First-principles data

r²SCAN predicts that the neutral Rb vacancy (VRb) (12-fold site) in Rb₃NiO₂ [No. 92] (relative to the pure elements, supercell of 24 atoms) has a formation energy of 0.48 eV. HSE gives the (010) surface of ZnTiN2 [Pna21] (16.2 Å film) an ionization potential of 5.12 eV. DFT-LDA gives a Pt-for-Ga substitution (PtGa) in α-gallia [No. 167] (1/16 substitution) a net spin moment of the cell of 0.926 μB and a largest spin moment on one atom of 0.529 μB. r²SCAN+rVV10 gives Ni₃Fe [No. 194] a formation energy of -0.11 eV/atom. BEEF-vdW gives Ag₃TaSSe₃ [No. 160] a hole mass (harmonic mean over directions) of 0.752 m_e. PET-OMat-S (machine-learned potential) predicts that CoCu3Al2 [C2/m] has a volume of 12.8 Å³/atom. HSE gives a Pd-for-Co substitution (PdCo) (11-fold site) in CaCo₆As₄ [No. 187] (1/18 substitution) (remark: doubtful: it includes the strain energy of another functional's geometry) a substitution energy of -0.62 eV. HSE predicts that a Si-for-As substitution (SiAs) in ordered YAs₀.₂₅Sb₀.₇₅ [No. 65] (1/4 substitution) has a density of states within about 0.4 eV of the Fermi level of 0.139 states/eV per atom. GGA-PBEsol predicts that the (11-20) surface plane of MoPd₃ [No. 166] (4.1 Å thick layer) has a work function of 4.72 eV. BEEF-vdW gives a neutral Sc interstitial in LaY2ScP4 [P2/m] (32-atom cell) a density of states within about 0.4 eV of the Fermi level of 0.266 states/eV per atom. GGA-PBEsol predicts that the (110) surface plane of orthorhombic platinum monogermanide (4.7 Å thick layer) has a density of states within about 0.2 eV of the Fermi level of 0.455 states/eV per atom. GGA-PBEsol predicts that the (100) surface plane of Ti₂Au₃ [No. 129] (8.4 Å thick layer) has a magnetic moment of 0.12 μB/atom. HSE predicts that the (101) surface plane of Ag₂CdI₄ (silver tetraiodocadmate) [No. 121] (5.7 Å thick layer) has a surface energy of 0.06 J/m2. HSE predicts that the (11-20) surface plane of SrCaZn₂Sn₂ [No. 156] (4.7 Å thick layer) has a calculated smallest direct gap of 0.477 eV. GGA-PBEsol gives neutral interstitial C (Cᵢ) in TaMo₇ [No. 123] (32-site supercell, μ_Ta at the Ta-rich limit) a formation energy of 1.24 eV. r²SCAN predicts that the (100) surface plane of YGe₃ [No. 63] (10.0 Å thick layer) has a mean distance to the nearest neighbour of 2.588 Å, a distance between the film's outermost nuclei of 8.075 Å and a shortest distance between two atoms of 2.428 Å. r²SCAN predicts that the (11-20) surface plane of CsIBr₂ (cesium dibromoiodate(I)) [No. 166] (12.8 Å thick layer) has an ionization potential of 6.13 eV. r²SCAN gives a neutral Ti-on-Hf antisite in HfTiN2 [R-3m] (28-atom cell) a mean outward shift of the defect site's first shell of neighbours of -0.014 Å and a largest shift of a host atom of 0.062 Å. r²SCAN+D3(BJ) gives a neutral S-on-Hf antisite (site 2 of 4) in Hf4ZrS9Se [P3m1] (45-atom cell, from the pure elements) a formation energy of 6.14 eV. HSE predicts that Au₄MgIn₇ [No. 71] (short dopant–dopant distance) (remark: doubtful: it includes the strain energy of another functional's geometry) has an interaction energy of the pair (negative for attraction) of 0.093 eV. r²SCAN gives a Sr-for-Na substitution (SrNa) in KNa₂BO₃ [No. 59] (1/8 substitution) (remark: doubtful) a net spin moment of the cell of 0.088 μB and a largest spin moment on one atom of 0.002 μB. r²SCAN predicts that a film, in (010) orientation, of LaRu₂B₂ (roughly 9 Å in thickness, outermost La sites occupied by Ce) has a density of states within about 0.2 eV of the Fermi level of 0.656 states/eV per atom, a spin polarisation near the Fermi level of 12.83 % and a largest spin moment on one atom of 0.981 μB. r²SCAN gives the neutral Se vacancy (VSe) (site 1 of 3) in Pb₅SnSe₃Te₃ [No. 8] (36 atoms per supercell) a mean outward shift of the defect site's first shell of neighbours of -0.077 Å and a largest shift of a host atom of 0.494 Å. SevenNet-l3i5 (machine-learned potential) predicts that a P-for-N substitution (PN) (next to 3 Mg and 3 Ta) in Mg₄Ta₃MnN₈ [No. 166] (1/16 substitution) has a substitution energy of 2.49 eV.